At the optB88-vdW level, Ba<sub>2</sub>InMg<sub>6</sub>(100) surface in C2/m (5.3 Å film) (remark: doubtful: it includes the strain energy of another functional's geometry) shows a surface energy of 0.53 J/m². At the rMS-RPBEl level, P substituting for O (5-fold site) in Mg6ZrO8 in Fm-3m (1 in 32) shows a net spin moment of the cell of 0.998 μB and a largest spin moment on one atom of 0.354 μB. At the mBEEF level, the (010) surface of Sc3As2S in Immm (10.7 Å film) (remark: doubtful) shows a density of states within about 0.2 eV of the Fermi level of 0.255 states/eV per atom. At the MACE-MPA-0+D3(BJ) (machine-learned potential) level, BiClSe in P2<sub>1</sub>/m shows a bulk modulus of 19 GPa.